Compound & Space group & Case & Method & Remark & Result \\
\hline
gaseous Al(OAc)3 & - & name: tris(acetato)aluminium & binary-encounter-Bethe (BEB) theory on Hartree-Fock orbitals with an ωB97M-V threshold & not checked against measurements & Maxwellian-averaged ionization rate coefficient at an electron temperature of 2 eV 1.6e-16 m³/s; Maxwellian-averaged ionization rate coefficient at an electron temperature of 3 eV 1.9e-15 m³/s; Maxwellian-averaged ionization rate coefficient at an electron temperature of 5 eV 1.7e-14 m³/s; Maxwellian-averaged ionization rate coefficient at an electron temperature of 10 eV 1.1e-13 m³/s \\
gas-phase reaction Mo((CH3)3CN)2(N(CH3)2)2 → Mo((CH3)3CN)2(N(CH3)2) + N(CH3)2 & - & - & a collision-limit estimate on r2SCAN-D4//PBE0-D3(BJ) with Lindemann falloff & not checked against measurements & log10(k_max / s⁻¹) at 300 °C in 100 Pa N₂, with k_max an upper bound on the rate constant -6.7 \\
aqueous conversion of [Ge(H2O)4]²⁺ (distorted seesaw, singlet) to [Ge(H2O)3]²⁺ (trigonal pyramidal, singlet) & - & any H2O consumed or released counted as liquid water & ωB97M-V/SMD//B3LYP-D4 with no outer waters & not checked against measurements & change in standard Gibbs free energy at 25 °C 7.1 kJ/mol \\
the reaction CH3OH* → CH3O* + H* on Rh(111) precovered with 6.0 Cl per nm² & - & 1.01 nm² cell & rev-vdW-DF2 & this method missed its lab check on clean surfaces' barriers & intrinsic activation energy of the surface step, from the adsorbed reactant 1.06 eV; reverse activation energy relative to the separately adsorbed products 0.56 eV; transition-state level on the energy profile, with the gas-phase reactant as zero 0.31 eV; ΔE_a,app (covered − clean), with gas-phase reference states 0.15 eV \\
CH3CH2CH3 adsorbed on Hf/N-terminated HfN(100) & - & - & RPBE//rev-vdW-DF2 & the same calculation in rev-vdW-DF2 missed its lab check; the program warned about an electronic state & adsorption energy, with more negative values meaning stronger binding 0.30 eV; formation energy w.r.t. CH₄(g) + H₂(g) 1.90 eV \\
amorphous InGaZnO₄ with a low mass density of 5.53 g cm⁻³ & - & O atom (bonded to 1 In and 3 Zn; 2.90 Å from the defect) at interstitial H (charge -1; as H on metal; nearest metals In at 2.0 Å, In at 2.0 Å, Zn at 2.4 Å, Zn at 2.9 Å and In at 3.1 Å) & DFT-r2SCAN & such values missed their lab check; a learned potential made the glass; usually not the lowest form at this charge & ¹⁷O quadrupole coupling C_Q (eQV_zz/h) 2.68 MHz; quadrupolar asymmetry parameter η_Q 0.75 \\
AlTi & P4/mmm & B at an interstitial site, minimum-energy position, 2 Al and 4 Ti around B, α-B (rhombohedral) as the reservoir & DFT-r2SCAN & not checked against measurements; run without spin, though r2SCAN would give the crystal moments & solution energy E_sol excluding zero-point energy 0.08 eV \\
hydrogenated amorphous silicon-carbon alloy (a-SiC:H) with 42 at.% H (model composition Si₄₀C₄₄H₆₀) & - & reaction Si-C + NH3 → Si-NH2 + H-C of one molecule with one Si-C bond, one representative site: d(Si–C) = 1.91 Å, attacked Si neighbors 4 C, leaving C neighbors 1 H + 3 Si, ∠Si–C–X = 107°, 111°, 115° from this bond & transition-state theory on r2SCAN+rVV10 & not checked against measurements; the glass is a bond-switching model; no tunnelling or back reaction & log10 of the pre-exponential factor in s⁻¹ at 900 °C, including the zero-point contribution 13.7 \\
In-O bond breaking by F⁻(aq) in In₂O₃ modeled as an InF₂(H₂O)-OIn(OH)₂(H₂O) cluster & - & 3 additional explicit waters, etchant concentration 1 mol/L, via initial coordination of the entering group to the metal & PBE0-D3(BJ)/SMD//B3LYP-D4 & this method missed its lab check; the metal has fewer neighbors than in many solids, so may react far more easily than its film; the metal may hold too few waters; ωB97M-V's barriers on metals are below measured ones; forms with a further bridge, which can be much lower, were left out & overall free-energy barrier ΔG‡ (25 °C, largest climb from the reactants or any earlier minimum) 48.5 kJ/mol; base-10 logarithm of the per-bond Eyring rate in s⁻¹ at 25 °C and an etchant concentration of 1 mol L⁻¹ 4.3 \\
the first transition state in the aqueous cleavage of the In-Sb bond of In(OH)2(H2O)-SbH2 (a cluster model of InSb) by water & - & 3 further explicit waters, in pure water, hydrolysis; at this point: 2 H transfers & B3LYP-D4/C-PCM & - & In-Sb bond distance (bond to the leaving group) 2.787 Å; modulus of the imaginary frequency ω_i 778 1/cm \\
an isolated pair of neutral Ti and Hf atoms & - & lowest electronic state found, head-on collision, by centre-of-mass energy & scalar-relativistic PBE0 & not checked against measurements & distance of closest approach r_0 at E = 300 eV 0.834 Å; distance of closest approach r_0 at E = 1000 eV 0.614 Å; distance of closest approach r_0 at E = 3000 eV 0.4405 Å \\
the reaction BH3* + F* → BH2* + HF* on W(110) & - & - & rev-vdW-DF2 & this method missed its lab check & activation barrier from reactants adsorbed at infinite separation 1.68 eV \\
V_O defect in amorphous In-Zn oxide, In/Zn = 1/5 & - & E_F at CBM, ½O₂ as reference state, 150-atom structure no. 5 & DFT-r2SCAN & a learned potential made the glass; not checked against measurements & formation plus migration energy for long-range diffusion, from the lowest-energy site, charge state +2 3.21 eV \\
amorphous In-Ga-Zn oxide (In:Ga:Zn = 1:3:6) & - & O atom (bonded to 1 In, 1 Ga and 1 Zn; to 1 In, 1 Ga and 2 Zn without the defect; 3.04 Å from the defect) at an O vacancy holding two H (charge +2; as one H on metal and a hydroxyl; the missing O was bonded to 1 In, 1 Ga and 1 Zn; nearest metals Ga at 2.1 Å, Zn at 2.5 Å, In at 2.7 Å, Zn at 3.3 Å and Ga at 3.5 Å) & LAK on r2SCAN geometries & such values missed their lab check; a learned potential made the glass & ¹⁷O quadrupole coupling C_Q (eQV_zz/h) 4.12 MHz \\
amorphous AlF3 & - & top Al atom (originally bonded to 5 F) carrying 3 H (the surface has 3 F fewer), 1.39 nm² cell & r2SCAN+rVV10 & a state may be metastable; one site of one small amorphous model & Bader atomic charge of Al 2.47 e; net Bader charge of all ligands -2.29 e; displacement of the Al atom toward the vacuum -0.08 Å; shortest aluminum–surface bond length 1.84 Å; no. of Al-surface bonds left 2 \\
α-Al₂O₃ & - & vacant Al site, charge -1, spin 1, about C1 symmetry, nucleus: Al with 6 O at 1.83 to 1.99 Å, 1.93 Å from the atom with the most spin & DFT-HSE06 & - & quadrupole coupling constant C_Q(²⁷Al) 3.06 MHz; electric field gradient asymmetry parameter 0.58; local spin population from Voronoi analysis -0.006 electrons; site-projected net spin of s character (PAW sphere) -0.003 electrons; site-projected net spin of p character (PAW sphere) -0.004 electrons; d contribution to the site's PAW-sphere spin magnetisation -0.001 electrons \\
4H-CSi & - & Pt substitutional on Si, 4H polytype, Si(h) site, q = +2, no phonon-carrier scattering, directionally averaged & HSE06 (partly with r2SCAN force constants) + T-matrix and Boltzmann transport & the same calculation in r2SCAN missed its lab check on dopants that give free carriers; the defect's scattering is probably a little low; from a small supercell, whose images affect the defect strongly & κ_ph (T = 300 K, n_def = 1 × 10¹⁷ cm⁻³) 465 W m-1 K-1; κ_L at 300 K with 1 × 10¹⁸ defects/cm³ 429 W m-1 K-1; κ_ph (T = 300 K, n_def = 1 × 10¹⁹ cm⁻³) 318 W m-1 K-1; 300 K lattice thermal conductivity at a defect density of 1E20 cm-3 141 W m-1 K-1 \\
intermediate of the gas-phase silylation Pt(MeCp)(CH3)3 + SiH2Cl2 → Pt(SiHCl2)(MeCp)(CH3)2 + CH4 & - & singlet, Pt–C not yet broken, Pt–Si already formed, no other reacting bond present & ωB97X-D3(BJ) & - & Pt–C separation for the bond that undergoes scission in the reaction 2.09 Å; MBO(Pt–C) for the bond broken during the reaction 0.94; H–Si separation for the bond that undergoes scission in the reaction 2.29 Å; MBO(H–Si) for the bond broken during the reaction 0.10; Pt–Si distance (bond formed in the reaction) 2.38 Å; Pt-Si MBO (bond formed on reaction) 0.60 \\
gas-phase ligand exchange Ir(EtCp)(chd) + Al(CH3)3 → Ir(CH3)(chd) + Al(EtCp)(CH3)2 & - & chd: 1,3-cyclohexadiene & PW6B95-D3(BJ)//ωB97X-D3(BJ) & not checked against measurements & enthalpy change of the reaction at 298 K 172.3 kJ/mol \\
free-standing HfO₂ slab (parent phase: tetragonal P42/nmc, orientation: (001), cation layers: 6) & - & nitrogen incorporated at both surfaces, 1 × (2 N replacing 3 O) per side in each 25 Å² surface cell, axes of the 3.6 × 3.6 × 5.2 Å cell & one-shot HSE06 on r2SCAN+rVV10 orbitals and geometries & not checked against measurements & ΔE_bulk of the parent phase relative to the m-phase (P21/c) 155.5 meV per cation \\
Cl adsorbed on clean Mo(100), coverage 15.2 nm⁻² & - & 0.79 nm² slab cell & r2SCAN+rVV10 & a rebuilt layer, which a real surface needn't reach; r2SCAN+rVV10's magnetism here may be an artefact & initial mean Bader charge on lifted surface Mo with 5 bonds to added Cl -0.10 e; ⟨q_Bader⟩ after modification, lifted surface Mo bonded to 5 added Cl 1.85 e \\
amorphous SiBCN with 8% H (modelled as Si28B24N54C8H10) & - & one Ne atom, at one cell's lowest site, centred 2.4 Å from the nearest atom of the undisturbed glass, closest contact Ne to H 2.42 Å, at rest & r2SCAN+rVV10 & the glass is a bond-switching model & Bader charge on Ne -0.02 e; maximum displacement d_max of any glass atom 0.03 Å; distortion energy of the glass matrix 0.00 eV \\
SiH₂Br₂_ads → SiH₂Br_ads + Br_ads on silicon-terminated tetragonal WSi₂(112) & - & - & optB88-vdW//rev-vdW-DF2 & the same calculation in rev-vdW-DF2 missed its lab check & intrinsic activation energy of the surface step, from the adsorbed reactant 0.23 eV; transition-state level on the energy profile, with the gas-phase reactant as zero -0.31 eV \\
fragmentation of the vapor-phase pyridine complex GaCl₃(C5H5N) on electron capture into Cl⁻ and GaCl₂(C5H5N) & - & py: pyridine & r2SCAN-D4//ωB97X-D3(BJ) & not checked against measurements & minimum energy thermochemically required for the reaction at 0 K 0.85 eV \\